Calculated properties

[r²SCAN and r²SCAN+rVV10] KSbS2 (C2/c): static dielectric constant = 15.4